Calculated properties

When Al on Sc's site next to interstitial H in cubic Sc2O3 [Ia-3] (charge +1, C1 symmetry, local vibrational mode: the 3rd highest of 3, a bend or wag of H across its bond to O) is calculated with r²SCAN, the harmonic vibrational frequency is 872 cm⁻¹ and the harmonic wavenumber after ¹⁶O → ¹⁸O isotopic substitution of one oxygen atom 0.99 Å from the defect's hydrogen is 871 cm⁻¹.

We ran rev-vdW-DF2 on the band of the skeletal bend at N bonded to two C and two Mo (mixed with the rock of CH3 bonded to N; symmetric Mo-N stretch of N bonded to two C and two Mo; one mode per cell) at the reacting site before the step NMe2* + H* → HNMe2 (earlier: HNMe2 dissociates at a bond to H) on bare (110)-oriented Mo (in-plane cell area of 1.1 nm²) (remark: such values missed their lab check in r2SCAN+rVV10) and found that its harmonic frequency is 503 cm⁻¹.

We ran PBEsol at r2SCAN's lattice on B on Al's site next to Sc on Al's site in wurtzite AlN [P63mc] (charge +1, Cs symmetry, local vibrational mode: the 2nd highest of 2) and found that its harmonic vibrational frequency is 969 cm⁻¹.

When the band of the bend of OH bonded to Si (the higher in wavenumber of 2 such; one mode per cell) at the reacting site after the step Zn-O-H* + Hf(NMe2)4 → Zn-O-Hf(NMe2)3* + HNMe2 (earlier: ZnMe2 binds at O-H and loses Me as CH4, then H2O replaces the grafted group's Me with OH, releasing CH4) on α-cristobalite SiO2(101) with 4.9 single silanols per nm² (1.6 nm² cell) is calculated with rev-vdW-DF2 (remark: such values missed their lab check in r2SCAN+rVV10; the product may have lower forms), the harmonic frequency is 1159 cm⁻¹.